amorphous SiO2 slab bearing 4.1 OH per square nanometer of surface, band of the bend of OH bonded to Si (mixed with the Si-O stretch of OH bonded to Si; one mode per cell) at the reacting site before the step O-H* + O-Hf(NEtMe)3* → (O)2Hf(NEtMe)2* + HNEtMe (earlier: Hf(NEtMe)4 binds at O-H and loses NEtMe as HNEtMe), simulation cell of 1.5 nm²
functional: DFT (PBEsol)
remark: such values missed their lab check in r2SCAN+rVV10; one small patch, and a learned potential made the glass
harmonic wavenumber: 1056 cm⁻¹